Computed values

| Compound | Case | Theory | Remark | Stable charge with the Fermi level at the VBM of amorphous InGaZnO4 [e] | Stable charge with the Fermi level at the CBM of amorphous InGaZnO4 [e] |
|---|---|---|---|---|---|
| missing O atom near the interface of amorphous SiO<sub>2</sub> with amorphous InGaZnO<sub>4</sub>, atomistic model 2 | 5.7 Å from interface 1 in a-SiO<sub>2</sub>, coordinated by 2 Si | TASK | one site in one model; shallow levels aren't counted | 2 | 0.00 |
| near-interfacial V_O in an amorphous Al<sub>2</sub>O<sub>3</sub>/InGaZnO<sub>4</sub> bilayer, both layers amorphous | 2.0 Å into the a-Al<sub>2</sub>O<sub>3</sub> from interface 1 | TASK | one site in one model; shallow levels aren't counted; a lower structure may be missing | 2 | 0.00 |